| Compound | System | Theory | Remark | ΔEB(Ga 1s, initial state) with respect to the pristine-film Ga average [eV] | Ga 1s binding energy shift without final-state effects, relative to the same atom in the absence of the defect [eV] |
|---|---|---|---|---|---|
| low-density amorphous structure of InGaZnO₄ at 5.53 grams per cubic centimetre | Ga atom (with a share of the trapped electrons; neighbours O at 1.85, 1.86 and 1.88 Å; nearest metal In at 2.69 Å; 1.16 Å from the defect) at an O vacancy (charge 0; the missing O was bonded to 2 In and 1 Ga; nearest metals Ga at 1.2 Å, In at 1.8 Å, In at 2.6 Å, Ga at 3.3 Å and Zn at 3.6 Å) | r2SCAN | not checked against measurements; a learned potential made the glass; with the core hole its sign may differ | -0.24 | 0.23 |